First-principles data

Au4RhCa5 (space group P4/mmm)
functional: r²SCAN
shear modulus: 24.7 GPa
Young's modulus: 64.9 GPa
Poisson ratio: 0.32
density: 8.00 g/cm³
hydrostatic bulk modulus: 58.9 GPa
universal anisotropy index: 0.12